First-principles data

When Na2CeMgSe4 (P2/m) is calculated with r²SCAN+rVV10, the electron effective mass is 36.00 m_0.
We ran r²SCAN+rVV10 on InPS4 (P-1) and found that its electron effective mass is 1.20 m_0.